Simulation summary

Formula & Symmetry & System & Functional & Remark & Result \\
\hline
CoNiTe2 & P-3m1 & at p = 20 GPa & r2SCAN meta-GGA & without LO-TO splitting & highest Γ-point phonon frequency 287 cm-1 \\
LaScS3 & Pnma & -0.75% biaxial strain parallel to (010) & GGA-PBEsol & - & hole effective mass m_h* harmonically averaged over directions 0.422 mₑ; ΔE vs. the undeformed cell 1.220 meV atom⁻¹; average in-plane stress (σ_xx + σ_yy)/2 (tensile > 0) -1.106 GPa \\
ordered WS1.5Se0.5 & - & 2D sheet, isotropic in-plane strain of +4% & GGA-PBE & doubtful & EA 4.61 eV \\
sinoite (Si2N2O) & - & ε_[100] = +1%, uniaxial & PET-OMat-S (machine-learned potential) & without LO-TO splitting & highest Γ-point phonon frequency 1029 cm-1 \\
Pt3Ni5Si8 & Cm & - & PET-OMat-S (machine-learned potential) & without LO-TO splitting & highest Γ-point phonon frequency 406 cm-1 \\
Sn2Pt2S7Se & Cm & ε_[100] = +3%, uniaxial & r²SCAN+D3(BJ) & - & hole effective mass m_h* harmonically averaged over directions 1.117 mₑ; ΔE vs. the undeformed cell 1.001 meV atom⁻¹; uniaxial stress (+ tensile, − compressive) 0.535 GPa \\
GeSb2Te4 & - & sheet & GGA-PBE & - & frequency of the lowest Γ-point optical mode (negative values denote imaginary frequencies) 32.23 cm-1 \\
CaLa2TiO6 & R-3 & - & r²SCAN0 & - & calculated smallest direct gap 5.967 eV \\
LaInN2 & P4/mmm & at p = 6 GPa & r2SCAN meta-GGA & - & volume 15.4 Å^3/atom \\
KAu2Br3 & Cmcm & - & PBE+D3 & - & calculated E_g 2.41 eV \\
ordered Ge0.125Si0.875 & R3m & +2% biaxial strain parallel to (0001) & DFT-LDA & - & volume 20.7 Å^3/atom \\
InAl5N6 & Cm & - & GGA-PBEsol & - & electron effective mass m* 0.28 mₑ \\